First-principles data

crystal  space group  method  remark  mass density [g/cm3]  ⟨dNN⟩ [angstrom]  unit-cell edge length a [angstrom]  unit-cell parameter b [angstrom]  lattice parameter c [angstrom]  mean bond length between the V site and its 4 nearest neighbours [angstrom]
Ag2FeVS4  No. 38  GGA-PBEsol  not the ground state  4.715  2.283  7.482  7.461  11.38  2.217